DD-r²SCAN gives a silicon–oxygen divacancy in α-quartz O₂Si (μ_tot(q = +2) = 0 μB, μ_tot(q = +1) = 1 μB, q = +2 in a metastable atomic configuration) (remark: a lower electronic state was found; it has rearranged away from the named sites; one charge is never the lowest (negative U); an unsure charge correction; one vibration describes it poorly; such values missed their lab check) a Huang–Rhys S of the final charge state +2 after a vertical transition at the geometry of charge state +1 of 85, a ħΩ (charge +2, +2/+1 configuration coordinate) of 48 meV, a Huang–Rhys S of the final charge state +1 after a vertical transition at the geometry of charge state +2 of 110 and a ħΩ (charge +1, +2/+1 configuration coordinate) of 36 meV.